LAK on r2SCAN geometries run on amorphous-phase InGaZnO4, O atom (neighbours Ga at 1.86 Å (which has 3 O), Zn at 1.93 Å (4 O), In at 2.07 Å (6 O); 3.41 Å from the defect) at an O vacancy holding one H (charge 0; as H on metal; the missing O was bonded to 1 In, 1 Ga and 1 Zn; nearest metals Ga at 1.9 Å, Zn at 1.9 Å, In at 2.5 Å, Ga at 2.6 Å and In at 2.9 Å) (remark: not checked against measurements; a learned potential made the glass; it may ionize in a larger cell; this form is never the stable one in HSE06) finished: ¹⁷O Fermi contact term = -32.6 MHz, principal ¹⁷O hyperfine coupling constant of smallest magnitude = -20.3 MHz, principal ¹⁷O hyperfine coupling constant of intermediate magnitude = -20.7 MHz, largest-magnitude principal value of the ¹⁷O hyperfine tensor = -56.9 MHz
LAK on r2SCAN geometries run on amorphous In-Ga mixed oxide with a molar In-to-Ga ratio of 2:1, O atom (neighbours Ga at 1.82 Å (which has 4 O), In at 2.09 Å (6 O), In at 2.16 Å (4 O); 3.12 Å from the defect) at an O vacancy (charge +1; the missing O was bonded to 2 In and 1 Ga; nearest metals In at 2.0 Å, Ga at 2.0 Å, In at 2.0 Å, In at 3.5 Å and In at 3.9 Å) (remark: not checked against measurements; a learned potential made the glass; the structure isn't a minimum in HSE06; it may ionize in a larger cell; this form is never the stable one in HSE06) finished: ¹⁷O Fermi contact term = -72.0 MHz, principal ¹⁷O hyperfine coupling constant of smallest magnitude = -63.7 MHz, principal ¹⁷O hyperfine coupling constant of intermediate magnitude = -63.9 MHz, largest-magnitude principal value of the ¹⁷O hyperfine tensor = -88.6 MHz
r2SCAN run on amorphous In-Ga-Zn-O (In:Ga:Zn = 2:1:1), O atom (neighbours Ga at 1.91 Å (which has 4 O), In at 2.21 Å (5 O), In at 2.22 Å (6 O), In at 2.29 Å (6 O); 3.23 Å from the defect) at an O vacancy holding one H (charge 0; as H on metal; the missing O was bonded to 2 In and 1 Ga; nearest metals In at 1.7 Å, Ga at 2.0 Å, In at 2.2 Å, Zn at 3.8 Å and In at 3.9 Å) (remark: not checked against measurements; a learned potential made the glass; it may ionize in a larger cell; this form is never the stable one in HSE06) finished: ¹⁷O Fermi contact term = -73.0 MHz, principal ¹⁷O hyperfine coupling constant of smallest magnitude = -60.0 MHz, principal ¹⁷O hyperfine coupling constant of intermediate magnitude = -60.0 MHz, largest-magnitude principal value of the ¹⁷O hyperfine tensor = -99.0 MHz
HSE06 on r2SCAN geometries run on amorphous In-Ga-Zn-O (In:Ga:Zn = 1:4:1), O atom (neighbours Ga at 1.84 Å (which has 4 O), Ga at 1.89 Å (4 O), Ga at 1.94 Å (4 O); 2.73 Å from the defect) at an O vacancy (charge +1; the missing O was bonded to 2 Ga and 1 Zn; nearest metals Ga at 1.7 Å, Zn at 1.7 Å, Ga at 2.9 Å, Ga at 3.1 Å and Ga at 3.3 Å) (remark: not checked against measurements; a learned potential made the glass; this form is never the stable one in HSE06) finished: ¹⁷O Fermi contact term = -67.0 MHz, principal ¹⁷O hyperfine coupling constant of smallest magnitude = -58.7 MHz, principal ¹⁷O hyperfine coupling constant of intermediate magnitude = -59.0 MHz, largest-magnitude principal value of the ¹⁷O hyperfine tensor = -83.4 MHz
r2SCAN run on amorphous In-Zn mixed oxide with a molar In-to-Zn ratio of 1:2, O atom (neighbours Zn at 1.95 Å (which has 4 O), Zn at 1.99 Å (4 O), Zn at 2.06 Å (4 O), In at 2.22 Å (4 O); 2.88 Å from the defect) at an O vacancy with one H 3.9 Å away (charge 0; as H on metal; the missing O was bonded to 1 In and 3 Zn; the metals nearest to the vacant site are In at 1.9 Å, Zn at 1.9 Å, In at 2.4 Å, In at 2.6 Å and Zn at 3.2 Å) (remark: not checked against measurements; a learned potential made the glass; it may ionize in a larger cell; this form is never the stable one in HSE06) finished: ¹⁷O Fermi contact term = -45.9 MHz, principal ¹⁷O hyperfine coupling constant of smallest magnitude = -36.4 MHz, principal ¹⁷O hyperfine coupling constant of intermediate magnitude = -36.6 MHz, largest-magnitude principal value of the ¹⁷O hyperfine tensor = -64.7 MHz
LAK on r2SCAN geometries run on amorphous In-Ga-Zn-O (In:Ga:Zn = 3:2:1), O atom (neighbours Ga at 1.85 Å (which has 3 O), Zn at 1.93 Å (4 O), In at 2.11 Å (5 O); 3.3 Å from the defect) at an O vacancy holding one H (charge 0; as H on metal; the missing O was bonded to 2 In, 1 Ga and 1 Zn; nearest metals Zn at 1.9 Å, Ga at 2.0 Å, In at 2.5 Å, In at 3.0 Å and In at 3.6 Å) (remark: not checked against measurements; a learned potential made the glass; it may ionize in a larger cell; this form is never the stable one in HSE06) finished: ¹⁷O Fermi contact term = -108 MHz, principal ¹⁷O hyperfine coupling constant of smallest magnitude = -98.0 MHz, principal ¹⁷O hyperfine coupling constant of intermediate magnitude = -98.0 MHz, largest-magnitude principal value of the ¹⁷O hyperfine tensor = -127 MHz
r2SCAN run on amorphous In-Ga-Zn-O (In:Ga:Zn = 1:1:4), O atom (neighbours Zn at 1.88 Å (which has 4 O), In at 2.06 Å (3 O), In at 2.14 Å (5 O); 2.91 Å from the defect) at an O vacancy with one H 3.6 Å away (charge 0; as H on metal; the missing O was bonded to 2 In and 2 Zn; the metals nearest to the vacant site are In at 1.9 Å, In at 2.2 Å, Zn at 2.3 Å, Zn at 2.5 Å and In at 3.5 Å) (remark: not checked against measurements; a learned potential made the glass; it may ionize in a larger cell; this form is never the stable one in HSE06) finished: ¹⁷O Fermi contact term = -62.3 MHz, principal ¹⁷O hyperfine coupling constant of smallest magnitude = -50.1 MHz, principal ¹⁷O hyperfine coupling constant of intermediate magnitude = -50.4 MHz, largest-magnitude principal value of the ¹⁷O hyperfine tensor = -86.3 MHz
LAK on r2SCAN geometries run on amorphous Ga-Zn mixed oxide with a molar Ga-to-Zn ratio of 1:1, O atom (neighbours Ga at 1.88 Å (which has 4 O), Ga at 1.92 Å (3 O), Ga at 2.04 Å (5 O); 3.17 Å from the defect) at an O vacancy holding one H (charge 0; as H on metal; the missing O was bonded to 1 Ga and 2 Zn; nearest metals Zn at 1.6 Å, Ga at 1.9 Å, Zn at 1.9 Å, Ga at 3.3 Å and Ga at 3.4 Å) (remark: not checked against measurements; a learned potential made the glass; this form is never the stable one in HSE06) finished: ¹⁷O Fermi contact term = -44.6 MHz, principal ¹⁷O hyperfine coupling constant of smallest magnitude = -34.6 MHz, principal ¹⁷O hyperfine coupling constant of intermediate magnitude = -34.8 MHz, largest-magnitude principal value of the ¹⁷O hyperfine tensor = -64.5 MHz
r2SCAN run on amorphous In-Ga mixed oxide with a molar In-to-Ga ratio of 1:1, O atom (neighbours Ga at 1.84 Å (which has 3 O), Ga at 1.87 Å (5 O), In at 2.18 Å (5 O); 3.15 Å from the defect) at an O vacancy holding one H (charge 0; as H on metal; the missing O was bonded to 1 In and 2 Ga; nearest metals Ga at 1.8 Å, In at 2.1 Å, Ga at 2.8 Å, In at 3.5 Å and Ga at 3.7 Å) (remark: not checked against measurements; a learned potential made the glass; it may ionize in a larger cell; this form is never the stable one in HSE06) finished: ¹⁷O Fermi contact term = -56.5 MHz, principal ¹⁷O hyperfine coupling constant of smallest magnitude = -45.0 MHz, principal ¹⁷O hyperfine coupling constant of intermediate magnitude = -46.0 MHz, largest-magnitude principal value of the ¹⁷O hyperfine tensor = -78.5 MHz
HSE06 on r2SCAN geometries run on amorphous In-Ga-Zn-O (In:Ga:Zn = 1:2:1), O atom (neighbours Zn at 1.91 Å (which has 4 O), Ga at 1.94 Å (4 O), Zn at 2.14 Å (5 O), In at 2.15 Å (6 O); 3.27 Å from the defect) at an O vacancy with two H 2.4 and 2.7 Å away (charge +1; as H2; the missing O was bonded to 1 In, 1 Ga and 1 Zn; the metals nearest to the vacant site are Ga at 2.0 Å, Zn at 2.0 Å, In at 2.9 Å, Ga at 3.1 Å and Ga at 3.2 Å) (remark: not checked against measurements; a learned potential made the glass; this form is never the stable one in HSE06) finished: ¹⁷O Fermi contact term = -27.0 MHz, principal ¹⁷O hyperfine coupling constant of smallest magnitude = -19.2 MHz, principal ¹⁷O hyperfine coupling constant of intermediate magnitude = -19.3 MHz, largest-magnitude principal value of the ¹⁷O hyperfine tensor = -42.5 MHz
LAK on r2SCAN geometries run on amorphous In-Zn oxide (In:Zn = 5:1), O atom (neighbours Zn at 1.92 Å (which has 4 O), In at 2.08 Å (5 O), In at 2.26 Å (6 O); 2.75 Å from the defect) at an O vacancy with one H 2.6 Å away (charge 0; as H on metal; the missing O was bonded to 3 In; the metals nearest to the vacant site are In at 2.0 Å, In at 2.1 Å, In at 2.3 Å, Zn at 3.3 Å and Zn at 3.3 Å) (remark: not checked against measurements; a learned potential made the glass; it may ionize in a larger cell; this form is never the stable one in HSE06) finished: ¹⁷O Fermi contact term = -50.4 MHz, principal ¹⁷O hyperfine coupling constant of smallest magnitude = -39.5 MHz, principal ¹⁷O hyperfine coupling constant of intermediate magnitude = -39.8 MHz, largest-magnitude principal value of the ¹⁷O hyperfine tensor = -71.9 MHz
LAK on r2SCAN geometries run on amorphous In-Ga-Zn oxide (In:Ga:Zn = 2:1:2), O atom (neighbours Ga at 1.79 Å (which has 3 O), Zn at 1.91 Å (4 O), In at 2.15 Å (5 O); 2.91 Å from the defect) at an O vacancy with one H 3.8 Å away (charge 0; as H on metal; the missing O was bonded to 2 In and 1 Zn; the metals nearest to the vacant site are Zn at 1.6 Å, Ga at 1.8 Å, Zn at 2.2 Å, Zn at 3.1 Å and In at 3.1 Å) (remark: not checked against measurements; a learned potential made the glass; this form is never the stable one in HSE06) finished: ¹⁷O Fermi contact term = -46.0 MHz, principal ¹⁷O hyperfine coupling constant of smallest magnitude = -32.9 MHz, principal ¹⁷O hyperfine coupling constant of intermediate magnitude = -33.3 MHz, largest-magnitude principal value of the ¹⁷O hyperfine tensor = -71.8 MHz
r2SCAN run on amorphous Ga-Zn oxide (Ga:Zn = 2:1), O atom (neighbours Ga at 1.86 Å (which has 4 O), Ga at 1.89 Å (3 O), Zn at 1.98 Å (4 O); 3.79 Å from the defect) at an O vacancy holding one H (charge 0; as H on metal; the missing O was bonded to 2 Ga and 1 Zn; nearest metals Ga at 1.8 Å, Ga at 1.9 Å, Zn at 3.3 Å, Ga at 3.3 Å and Ga at 3.3 Å) (remark: not checked against measurements; a learned potential made the glass; the structure isn't a minimum in HSE06; it may ionize in a larger cell; this form is never the stable one in HSE06) finished: ¹⁷O Fermi contact term = -96.0 MHz, principal ¹⁷O hyperfine coupling constant of smallest magnitude = -85.0 MHz, principal ¹⁷O hyperfine coupling constant of intermediate magnitude = -85.0 MHz, largest-magnitude principal value of the ¹⁷O hyperfine tensor = -118 MHz
LAK on r2SCAN geometries run on amorphous Ga-Zn mixed oxide with a molar Ga-to-Zn ratio of 1:2, O atom (neighbours Ga at 1.83 Å (which has 4 O), Zn at 1.93 Å (3 O), Zn at 2.05 Å (4 O); 3.37 Å from the defect) at an O vacancy with one H 2.9 Å away (charge 0; as H on metal; the missing O was bonded to 1 Ga and 3 Zn; the metals nearest to the vacant site are Zn at 1.7 Å, Zn at 1.9 Å, Ga at 3.4 Å, Zn at 3.4 Å and Ga at 3.6 Å) (remark: not checked against measurements; a learned potential made the glass; this form is never the stable one in HSE06) finished: ¹⁷O Fermi contact term = -33.2 MHz, principal ¹⁷O hyperfine coupling constant of smallest magnitude = -27.1 MHz, principal ¹⁷O hyperfine coupling constant of intermediate magnitude = -27.2 MHz, largest-magnitude principal value of the ¹⁷O hyperfine tensor = -45.5 MHz
r2SCAN run on amorphous Ga-Zn mixed oxide with a molar Ga-to-Zn ratio of 1:5, O atom (neighbours Ga at 1.85 Å (which has 4 O), Zn at 1.96 Å (3 O), Zn at 2.00 Å (4 O), Zn at 2.01 Å (4 O); 5.38 Å from the defect) at an O vacancy holding one H (charge 0; as H on metal; the missing O was bonded to 4 Zn; nearest metals Zn at 1.8 Å, Zn at 1.9 Å, Zn at 2.1 Å, Zn at 2.4 Å and Zn at 3.6 Å) (remark: not checked against measurements; a learned potential made the glass; this form is never the stable one in HSE06) finished: ¹⁷O Fermi contact term = -48.7 MHz, principal ¹⁷O hyperfine coupling constant of smallest magnitude = -38.7 MHz, principal ¹⁷O hyperfine coupling constant of intermediate magnitude = -38.8 MHz, largest-magnitude principal value of the ¹⁷O hyperfine tensor = -68.4 MHz